With HSE06, we obtain for N on the O site (NO) in bixbyite indium(III) oxide (Ia-3, no. 206) (charge +3, spin 1, about C1 symmetry, nucleus: In with 5 O at 2.06 to 2.37 Å and 1 N at 2.32 Å, 2.32 Å from the atom with the most spin) (remark: the isotropic part lacks core polarization) an isotropic ¹¹⁵In hyperfine coupling a of -35.6 MHz and an axial ¹¹⁵In hyperfine coupling b (A∥ = a + 2b) of 5.53 MHz. Calculations on the Zn-Zn pair (ZnGa–ZnGa) in IGZO (P2/m, no. 10) (Ga and Zn ordered in rows, charge +1, spin 3/2, about Cs symmetry, nucleus: In with 6 O at 2.16 to 2.23 Å, 3.14 Å from the atom with the most spin) with r2SCAN on HSE06 geometries (remark: the isotropic part lacks core polarization) yield an isotropic ¹¹⁵In hyperfine coupling a of -19.4 MHz and an axial ¹¹⁵In hyperfine coupling b (A∥ = a + 2b) of -0.26 MHz. Calculations on interstitial P in zinc-blende InP (F-43m) (charge +2, spin 1/2, about C3v symmetry, nucleus: In with 5 P at 2.50 to 2.91 Å, 2.91 Å from the atom with the most spin, mean of 3 alike) with PBEsol on HSE06 geometries (remark: this charge is never the stable one; the isotropic part lacks core polarization) yield an isotropic ¹¹⁵In hyperfine coupling a of 89.5 MHz and an axial ¹¹⁵In hyperfine coupling b (A∥ = a + 2b) of -0.52 MHz.